Computed values

Within r2SCAN, Mo1 Ta2 (space group I4/mmm) is found to have a field gradient Vzz (Ta) of -0.36 ×10²¹ V/m², a field gradient's asymmetry (Ta) of 0.00, a quadrupole coupling size (Ta) of 27.6 MHz, a highest NQR line (Ta) of 5.91 MHz, a field gradient Vzz (Mo) of 0.98 ×10²¹ V/m² and a field gradient's asymmetry (Mo) of 0.00.

Within r2SCAN, Zr2NiGa2 (space group C2/m) is found to have a resistivity times mean free path along worst axis of 25.0 ×10⁻¹⁶ Ω m² and a spin polarisation of current of 19 %.

Within r2SCAN+rVV10, Cl7 Cs1 Cu2 K2 (space group I4/mmm) is found to have a nearest neighbours (Cu–Cl) of 2.36 Å, a nearest neighbours (K–Cl) of 3.08 Å and a nearest neighbours (Cs–Cl) of 3.44 Å.

NaMn2CrF8 (space group Cmmm) was studied in r2SCAN+U, where its field gradient Vzz (Na) equals -1.66 ×10²¹ V/m², its field gradient's asymmetry (Na) equals 0.81, its quadrupole coupling size (Na) equals 4.17 MHz, its highest NQR line (Na) equals 2.30 MHz, its field gradient Vzz (Mn) equals 1.97 ×10²¹ V/m² and its field gradient's asymmetry (Mn) equals 0.80.

Within r2SCAN, In1 Mg1 Pt4 Sc2 (space group P4/mmm) is found to have a mean Bader charge (Sc) of 1.70 e, a mean Bader charge (Mg) of 1.62 e, a mean Bader charge (Pt) of -1.43 e and a mean Bader charge (In) of 0.72 e.

Within r2SCAN, F1 O4 P1 Sn1 (space group Pnma) is found to have an electrons per atom (filled shells, O 2p) of 5.0, a band centre from the valence band top (filled shells, O 2p) of -2.55 eV, an electrons per atom (filled shells, F 2p) of 5.6 and a band centre from the valence band top (filled shells, F 2p) of -4.00 eV.

Within r2SCAN+rVV10, Sb1 Se2 Y4 (space group Cmcm) is found to have a calculated band gap with spin-orbit coupling of 0.00 eV.

Within r2SCAN+rVV10, I1 S1 Y1 (space group Pmmn) is found to have an energy of formation of -2.08 eV per atom.

Mn1 O7 Sn1 Sr3 (space group I4mm) was studied in r2SCAN+U, where its energy of formation equals -2.62 eV per atom.

Within r2SCAN+rVV10, cubic antiperovskite Rb3AuO is found to have an electrons per atom (filled shells, Rb 4p) of 6.0, a band centre from the valence band top (filled shells, Rb 4p) of -11.65 eV, an electrons per atom (filled shells, Au 5d) of 10, a band centre from the valence band top (filled shells, Au 5d) of -3.75 eV, an electrons per atom (filled shells, O 2p) of 5.4 and a band centre from the valence band top (filled shells, O 2p) of -0.58 eV.

Within r2SCAN, Ca3 Cu6 Zn2 (space group Im-3m) is found to have a volume of 17.4 Å³ per atom.

Ni3 Ru1 V4 Zr4 (space group Amm2) was studied in r2SCAN, where its states at the Fermi level equals 0.78 per eV per atom.

Within r2SCAN, Pd1 Zn3 Zr12 (space group P4/mmm) is found to have an interband ε2 (3 eV) of 12 and an interband ε2 (5 eV) of 6.4.

Ca2 Rh5 Sc1 Si2 (space group P4/mbm) was studied in r2SCAN, where its field gradient Vzz (Ca) equals 3.05 ×10²¹ V/m², its field gradient's asymmetry (Ca) equals 0.50, its quadrupole coupling size (Ca) equals 3.01 MHz, its highest NQR line (Ca) equals 0.629 MHz, its field gradient Vzz (Sc) equals -0.37 ×10²¹ V/m² and its field gradient's asymmetry (Sc) equals 0.00.

Fe1 Li1 O6 Si2 (space group P2_1/c) was studied in r2SCAN+U, where its net moment equals 0.00 μB per atom.

Within r2SCAN+rVV10, C16H12I2N4O2 (space group P-1) is found to have an energy of formation of -0.01 eV per atom.